Calculated properties

crystal & symmetry & method & result & measured \\
\hline
GdLuCu₂O₂S₂ & P4mm, no. 99 & r2SCAN shifted to the HSE06 gap & long-wavelength index of refraction 2.53; optical dielectric constant 6.39; real refractive index (589 nm) 2.68; optical anisotropy Δn in the long-wavelength limit 0.098; Δn at 589 nm 0.137; lowest photon energy with direct absorption coefficient α_dir ≥ 1 μm⁻¹ 2.62 eV & - \\
β-K2SO4-type cesium tetrachlorozincate & - & r2SCAN+rVV10 shifted to the HSE06 gap & long-wavelength index of refraction 1.66; optical dielectric constant 2.75; real refractive index (589 nm) 1.68; optical anisotropy Δn in the long-wavelength limit 0.013; Δn at 589 nm 0.013; Abbe number 48 & refractive index 1.589 (at 589 nm, least principal value) \\
Cs2TlCa2F7 & I4/mmm & r2SCAN shifted to the HSE06 gap + SOC & long-wavelength index of refraction 1.58; optical dielectric constant 2.51; real refractive index (589 nm) 1.60; optical anisotropy Δn in the long-wavelength limit 0.001; Δn at 589 nm 0.000; Abbe number 49 & - \\
CsBiMgBr₆ & P312, no. 149 & r2SCAN shifted to the HSE06 gap + SOC & long-wavelength index of refraction 1.92; optical dielectric constant 3.68; real refractive index (589 nm) 2.03; optical anisotropy Δn in the long-wavelength limit 0.050; Δn at 589 nm 0.069; Abbe number 9.7 & - \\
ZrS₂ (zirconium disulfide) & I4/m, no. 87 & r2SCAN+rVV10 shifted to the HSE06 gap & long-wavelength index of refraction 2.71; optical dielectric constant 7.35; real refractive index (589 nm) 3.26; optical anisotropy Δn in the long-wavelength limit 0.225; Δn at 589 nm 0.329; lowest photon energy with direct absorption coefficient α_dir ≥ 1 μm⁻¹ 2.09 eV & ZrS2 (P-3m1): refractive index 1.74 (along c), electronic permittivity 9.23 (in the basal plane, infrared reflectivity) \\
CuMgPu2O8 & Cmmm & r2SCAN shifted to the HSE06 gap & long-wavelength index of refraction 2.60; optical dielectric constant 6.77; real refractive index (589 nm) 3.12; optical anisotropy Δn in the long-wavelength limit 0.798; Δn at 589 nm 1.546; lowest photon energy with direct absorption coefficient α_dir ≥ 1 μm⁻¹ 2.26 eV & - \\
Sr₃Mn₂PuO₉ & C2/m, no. 12 & r2SCAN+U shifted to the HSE06 gap & long-wavelength index of refraction 2.86; optical dielectric constant 8.18; optical anisotropy Δn in the long-wavelength limit 1.288; Δn at 589 nm 1.137; lowest photon energy with direct absorption coefficient α_dir ≥ 1 μm⁻¹ 1.51 eV; calculated blueshift of the absorption onset from the bandgap 0.11 eV & - \\
Na₂CdGeSe₄ & C2, no. 5 & r2SCAN+rVV10 shifted to the HSE06 gap & long-wavelength index of refraction 2.37; optical dielectric constant 5.61; real refractive index (589 nm) 2.56; optical anisotropy Δn in the long-wavelength limit 0.198; Δn at 589 nm 0.206; lowest photon energy with direct absorption coefficient α_dir ≥ 1 μm⁻¹ 2.58 eV & - \\
NaTlCO3 & C2/m & r2SCAN shifted to the HSE06 gap & long-wavelength index of refraction 1.92; optical dielectric constant 3.69; real refractive index (589 nm) 1.99; optical anisotropy Δn in the long-wavelength limit 0.314; Δn at 589 nm 0.380; Abbe number 17 & - \\
MgSc₂SnO₆ & R3, no. 146 & r2SCAN shifted to the HSE06 gap & long-wavelength index of refraction 1.93; optical dielectric constant 3.73; real refractive index (589 nm) 1.97; optical anisotropy Δn in the long-wavelength limit 0.047; Δn at 589 nm 0.050; Abbe number 41 & - \\
spinel Cu₂GeO₄ & - & r2SCAN shifted to the HSE06 gap & long-wavelength index of refraction 2.03; optical dielectric constant 4.13; real refractive index (589 nm) 2.10; optical anisotropy Δn in the long-wavelength limit 0.267; Δn at 589 nm 0.316; Abbe number 20 & - \\
RbHS₂O₇ & P2₁/c, no. 14 & r2SCAN shifted to the HSE06 gap & long-wavelength index of refraction 1.53; optical dielectric constant 2.33; real refractive index (589 nm) 1.54; optical anisotropy Δn in the long-wavelength limit 0.030; Δn at 589 nm 0.031; Abbe number 80 & - \\
Na2SrUBr8 & P2/m & r2SCAN+U shifted to the HSE06 gap & long-wavelength index of refraction 1.75; optical dielectric constant 3.05; real refractive index (589 nm) 1.79; optical anisotropy Δn in the long-wavelength limit 0.042; Δn at 589 nm 0.047; Abbe number 23 & - \\
NaInPo₂ & I4/mcm, no. 140 & r2SCAN+rVV10 shifted to the HSE06 gap & long-wavelength index of refraction 3.31; optical dielectric constant 11.0; real refractive index (589 nm) 4.44; optical anisotropy Δn in the long-wavelength limit 0.440; Δn at 589 nm 1.144; lowest photon energy with direct absorption coefficient α_dir ≥ 1 μm⁻¹ 1.45 eV & - \\
KTaCl₆ (potassium hexachlorotantalate(V)) & C2/c, no. 15 & r2SCAN+rVV10 shifted to the HSE06 gap & long-wavelength index of refraction 1.96; optical dielectric constant 3.82; real refractive index (589 nm) 2.04; optical anisotropy Δn in the long-wavelength limit 0.015; Δn at 589 nm 0.022; Abbe number 15 & - \\
Tutton salt Tl₂Ni(SeO₄)₂·6H₂O & - & r2SCAN+U shifted to the HSE06 gap & long-wavelength index of refraction 1.70; optical dielectric constant 2.89; real refractive index (589 nm) 1.72; optical anisotropy Δn in the long-wavelength limit 0.008; Δn at 589 nm 0.008; Abbe number 39 & refractive index 1.6498 (at 589 nm, middle principal value), size of the birefringence 0.0182 (monoclinic Tutton's salt, single crystal, at 589 nm) \\
C₆H₁₂CoN₈O₈ & P1̄, no. 2 & r2SCAN+rVV10 shifted to the HSE06 gap & long-wavelength index of refraction 1.68; optical dielectric constant 2.81; real refractive index (589 nm) 1.71; optical anisotropy Δn in the long-wavelength limit 0.450; Δn at 589 nm 0.491; Abbe number 28 & - \\
ErSbO₄ & P2₁/c, no. 14 & r2SCAN shifted to the HSE06 gap & long-wavelength index of refraction 1.94; optical dielectric constant 3.75; real refractive index (589 nm) 1.97; optical anisotropy Δn in the long-wavelength limit 0.044; Δn at 589 nm 0.045; Abbe number 41 & - \\
NaLa2CuS4 & Cmcm & r2SCAN+rVV10 shifted to the HSE06 gap & long-wavelength index of refraction 2.38; optical dielectric constant 5.64; real refractive index (589 nm) 2.55; optical anisotropy Δn in the long-wavelength limit 0.124; Δn at 589 nm 0.151; lowest photon energy with direct absorption coefficient α_dir ≥ 1 μm⁻¹ 2.30 eV & - \\
TlIn(CO₃)₂ & C2/c, no. 15 & r2SCAN shifted to the HSE06 gap & long-wavelength index of refraction 1.81; optical dielectric constant 3.27; real refractive index (589 nm) 1.84; optical anisotropy Δn in the long-wavelength limit 0.155; Δn at 589 nm 0.166; Abbe number 37 & - \\
ordered Rb₀.₅K₀.₅AuS & Amm2, no. 38 & r2SCAN+rVV10 shifted to the HSE06 gap & long-wavelength index of refraction 2.18; optical dielectric constant 4.76; real refractive index (589 nm) 2.29; optical anisotropy Δn in the long-wavelength limit 0.388; Δn at 589 nm 0.461; Abbe number 14 & - \\
Bi4Te3Se3 & R3m & r2SCAN shifted to the HSE06 gap + SOC & long-wavelength index of refraction 5.50; optical dielectric constant 30.3; real refractive index (589 nm) 5.06; optical anisotropy Δn in the long-wavelength limit 0.940; Δn at 589 nm 0.912; lowest photon energy with direct absorption coefficient α_dir ≥ 1 μm⁻¹ 0.31 eV & - \\
SrHfCl6 & R-3 & r2SCAN+rVV10 shifted to the HSE06 gap & long-wavelength index of refraction 1.80; optical dielectric constant 3.24; real refractive index (589 nm) 1.83; optical anisotropy Δn in the long-wavelength limit 0.002; Δn at 589 nm 0.001; Abbe number 32 & - \\
KSr2PuCl8 & P2/m & r2SCAN+rVV10 shifted to the HSE06 gap & long-wavelength index of refraction 1.60; optical dielectric constant 2.56; real refractive index (589 nm) 1.62; optical anisotropy Δn in the long-wavelength limit 0.031; Δn at 589 nm 0.033; Abbe number 56 & - \\
CsTaB₂O₆ & Pmn2₁, no. 31 & r2SCAN shifted to the HSE06 gap & long-wavelength index of refraction 1.76; optical dielectric constant 3.09; real refractive index (589 nm) 1.79; optical anisotropy Δn in the long-wavelength limit 0.027; Δn at 589 nm 0.035; Abbe number 38 & - \\
PbBiS₂Br & P2₁/m, no. 11 & r2SCAN+rVV10 shifted to the HSE06 gap & long-wavelength index of refraction 2.77; optical dielectric constant 7.68; real refractive index (589 nm) 3.13; optical anisotropy Δn in the long-wavelength limit 0.436; Δn at 589 nm 0.659; lowest photon energy with direct absorption coefficient α_dir ≥ 1 μm⁻¹ 2.51 eV & - \\
AlSnBrCl₄ & C2/m, no. 12 & r2SCAN+rVV10 shifted to the HSE06 gap & long-wavelength index of refraction 1.82; optical dielectric constant 3.30; real refractive index (589 nm) 1.87; optical anisotropy Δn in the long-wavelength limit 0.056; Δn at 589 nm 0.059; Abbe number 20 & - \\
SrMg30TiO32 & P4/mmm & r2SCAN+U shifted to the HSE06 gap & long-wavelength index of refraction 1.74; optical dielectric constant 3.03; real refractive index (589 nm) 1.76; optical anisotropy Δn in the long-wavelength limit 0.000; Δn at 589 nm 0.000; lowest photon energy with direct absorption coefficient α_dir ≥ 1 μm⁻¹ 5.68 eV & - \\
Na₂Co₂F₇ & C2/m, no. 12 & r2SCAN+U shifted to the HSE06 gap & long-wavelength index of refraction 1.60; optical dielectric constant 2.56; real refractive index (589 nm) 1.85; optical anisotropy Δn in the long-wavelength limit 0.072; Δn at 589 nm 0.274; lowest photon energy with direct absorption coefficient α_dir ≥ 1 μm⁻¹ 2.16 eV & - \\
LiInSeS & I2₁2₁2₁, no. 24 & r2SCAN shifted to the HSE06 gap & long-wavelength index of refraction 2.25; optical dielectric constant 5.06; real refractive index (589 nm) 2.38; optical anisotropy Δn in the long-wavelength limit 0.016; Δn at 589 nm 0.021; Abbe number 11 & - \\
TlZnAlF₆ & Imma, no. 74 & r2SCAN shifted to the HSE06 gap & long-wavelength index of refraction 1.55; optical dielectric constant 2.41; real refractive index (589 nm) 1.57; optical anisotropy Δn in the long-wavelength limit 0.009; Δn at 589 nm 0.010; Abbe number 57 & - \\
La₂TeO₅ & P2₁/c, no. 14 & r2SCAN shifted to the HSE06 gap & long-wavelength index of refraction 2.08; optical dielectric constant 4.33; real refractive index (589 nm) 2.14; optical anisotropy Δn in the long-wavelength limit 0.104; Δn at 589 nm 0.115; Abbe number 27 & - \\